Simulation summary

| crystal | system | functional | remark | ¹⁷O C_Q [MHz] |
|---|---|---|---|---|
| InGaZnO4 in the amorphous state | O atom (bonded to 2 In and 1 Zn; 3.53 Å from the defect) at an O vacancy holding one H (charge +1; as H on metal; the missing O was bonded to 2 Ga and 1 Zn; nearest metals Ga at 1.8 Å, Zn at 2.0 Å, Ga at 2.8 Å, Zn at 3.2 Å and In at 3.3 Å) | LAK on r2SCAN geometries | such values missed their lab check; a learned potential made the glass | 3.33 |